- ordered PbSe0.8Te0.2 in R3m, #160: PBEsol electron band mass 0.57 m₀
- MgZnTiSnO6 in R3, #146: AM05 electron band mass 0.97 m₀
- PGaO2S in P4mm, #99: MGGAC electron band mass 0.24 m₀
- CsIF2 in P63/mmc, #194: vdW-DF3-opt1 electron band mass 0.87 m₀
- CsZnInCl6 in P312, #149: LDA electron band mass 0.60 m₀
- Ga3AlSb2As2 in Fmm2, #42: HSE06 (remark: doubtful) electron band mass 0.14 m₀
- TeSeO6 in R-3, #148, 1/1 superlattice: r2SCAN+rVV10 electron band mass 0.46 m₀
- Sc4Se3STe2 in C2, #5: r2SCAN electron band mass 0.62 m₀